[rev-vdW-DF2//r2SCAN+rVV10] amorphous SiO2 surface with an OH density of 4.1 nm⁻², reaction [C2H3O2]* + Ru(dmbd)(CO)3 → [C2H3O2]Ru(dmbd)(CO)2* + CO (Ru(dmbd)(CO)3 = tricarbonyl(2,3-dimethylbutadiene)ruthenium) at a full inhibitor layer of acetic acid (bound by AcOH + OH* → C2H3O2* + H2O; 3.4 per nm²), less one molecule per cell,, cell footprint 1.45 nm² (remark: not checked against measurements; an unconfirmed saddle; one patch of a glass that a learned potential made; the slab has a lower form): apparent activation energy relative to the separated reactants = 1.08 eV, energy barrier with respect to the adsorbed state = 1.73 eV